Simulation summary

| compound | space group | functional | result |
|---|---|---|---|
| Mn2AlCr3S8 | R-3m | r2SCAN | spacing between the uppermost valence band and the next one of like spin 0.00 eV |
| La2Fe2O3S2 | I4/mmm | r2SCAN | spacing between the uppermost valence band and the next one of like spin 0.15 eV |
| KNaRuF6 | P-31c | r2SCAN | spacing between the uppermost valence band and the next one of like spin 0.00 eV; energy offset to the valence-band maximum of the other spin channel 0.72 eV |
| KMnSbI6 | P312 | r²SCAN+U+rVV10 | spacing between the uppermost valence band and the next one of like spin 0.00 eV |